Task: estimate the PBEsol result for the (110) facet of full-Heusler TiRu2Al (4.3 Å film).
Answer: avg. NN distance r_NN 2.473 Å, height difference between the highest and lowest nuclei in the film 2.248 Å and shortest interatomic distance 2.439 Å

In the lab, Co (P63/mmc) shows a saturation moment per atom of 1.716 μB.
Task: estimate the PBE result for hcp cobalt.
Answer: magnetization M 1.56 μB per atom

Task: estimate the PBE result for the (100) facet of Nb1 O4 Ti1 (I-4m2, No. 119) (7.8 Å film).
Answer: E_vac − E_F 3.82 eV

Task: estimate the r2SCAN result for the (001) facet of Mo2 Si6 Ti1 (C222, No. 21) (6.5 Å film).
Answer: calculated E_gap 0.00 eV